Simulation summary

* chalcopyrite CuInSe2 (I-42d), -2% uniaxial strain along [001]: PBE lowest ω$_{opt}$(Γ) (< 0 if imaginary) 55.77 1/cm
* Sr$_2$ZnS$_3$ (#62), +2.4% (001) biaxial strain: PBE distance from S to its farthest first-shell neighbor 2.461 Å, out-of-plane strain normal to (001) -1.748 %
* Ru$_3$Pd$_2$Ge$_2$Si$_3$ (#65): TPSS (remark: doubtful: it includes the strain energy of another functional's geometry) E$_{form}$ -0.38 eV/atom
* PrBi2O4I (P4/mmm): PBE+U maximum spin magnetic moment on a single atom 1.907 μB
* TaNb$_3$Si$_2$C$_6$ (#156): PET-OMAD-S (machine-learned potential) bulk modulus K 202 GPa
* Zr$_5$SiN$_8$ (#82): PBEsol calculated smallest valence-to-conduction band gap at the same k-point 1.502 eV
* InGaZnO4 (R3m), +1.5% biaxial strain in the (0001) plane, other dimensions held: PBE+D4 calculated band gap 0.99 eV; vs experiment: unstrained InGaZnO4 (R-3m): band gap 3.5 eV (single crystal)
* Pb$_2$ZrSnO$_6$ (#38), -2% (001) biaxial strain: PBEsol V/N 13.8 Å^3/atom
* Nb2W2S7Se (P3m1): GFN1-xTB (tight binding) V/N 16.8 Å^3/atom
* YAlS$_3$ (#167), at 2.5 GPa: r2SCAN mass density 3.720 g/cm^3, average nearest-neighbour interatomic distance 2.428 Å, closest interatomic contact involving aluminum 2.372 Å
* wurtzite magnesium telluride (#186): PBE mean high-frequency relative permittivity 5.488, directionally averaged long-wavelength refractive index 2.343, extraordinary minus ordinary refractive index 0.026
* ZrTaSe$_4$ (#164), lattice parameters set to ZrPtSe$_4$ values: LDA DOS within ~0.2 eV of E$_F$ 0.512 states/eV per atom